Computed values

clean Si(100)-p(2×2) with buckled dimers, surface Si atom (bonded to 3 Si, and to S of the adsorbate; 0.2 Å below the adsorbate-free surface's top heavy atom) beside reacted MeSH (split into CH3S (on Si) and H (on Si)), adsorbate coverage of 0.85 per nm² by r2SCAN+rVV10 (remark: other products may be lower) => shortest bond length Si-Si 2.37 Å, longest bond length Si-Si 2.40 Å, bond length Si-S (to the adsorbate) 2.13 Å